At the r²SCAN on a learned potential's geometries level, an extra C atom in amorphous W4N (mean over cells) (remark: a learned potential made the glass; too high, as those sites weren't relaxed in DFT) shows a median relative site energy vs. the most stable site, other sites only of 2.46 eV. At the r²SCAN on a learned potential's geometries level, an added helium atom in amorphous MoN (mean over cells) (remark: a learned potential made the glass; too high, as those sites weren't relaxed in DFT) shows a median relative site energy vs. the most stable site, other sites only of 2.05 eV.